Simulation summary

compound, space group, theory, computed energy gap [eV]
C10H4O4Pb, No. 2, r2SCAN+rVV10, 3.1